Computed values

amorphous HfO2 with 6.7 F atoms/nm², surface Hf atom (bonded to 6 O, and to O of the adsorbate; 3.8 Å below the adsorbate-free surface's top heavy atom) beside reacted MoO2Cl2 (split into ClMoO2 (on Hf and O) and Cl (on Hf)), at a coverage of 0.84/nm² | HSE06 ΔSCF on r2SCAN+rVV10 geometries (remark: its lab check passed, but had no case like this; one small patch, and a learned potential made the glass; the surface is metastable, as it has a lower form; its calibration, in a metal, may not carry over; other products may be lower; less sure for a transition metal in a compound) | Hf 4f7/2 binding energy (referenced to the vacuum level of the adsorbate-free surface, calibrated to one measured line): 22.11 eV